{"formula": "the reaction Ru(cymene)(tmm)* → Ru(cymene)* + tmm* on Ru(0001) precovered with 5.0 O per nm²", "case": "1.59 nm² cell, cymene: p-cymene, tmm: trimethylenemethane", "xc": "r²SCAN+rVV10//rev-vdW-DF2", "remark": "the same calculation in rev-vdW-DF2 missed its lab check on clean surfaces' barriers; the path may rise further; any barrier to entering the layer is left out; only an estimate, as no saddle converged", "ETS relative to the gas-phase reactant [eV]": -0.44}